| Formula | Space group | Functional | Result |
|---|---|---|---|
| La2CoNi | Amm2 | DFT (r2SCAN) | Ni quadrupolar coupling constant CQ (absolute value) 12.8 MHz; max. NQR freq. (Ni) 7.30 MHz |
| HfV6Sn4 | R-3m | DFT (r2SCAN) | V quadrupolar coupling constant CQ (absolute value) 6.94 MHz; max. NQR freq. (V) 1.48 MHz |
| CuHg2GaSe4 | I-42m | r2SCAN+rVV10 | Ga quadrupolar coupling constant CQ (absolute value) 6.09 MHz; max. NQR freq. (Ga) 3.05 MHz; EFG tensor eigenvalue Vzz for Se 11.4 ×10²¹ V/m²; asymmetry parameter η of the Se EFG tensor 0.53 |
| Ca2Mg3Pd2 | C2/m | DFT (r2SCAN) | Pd quadrupolar coupling constant CQ (absolute value) 82.4 MHz; max. NQR freq. (Pd) 22.8 MHz |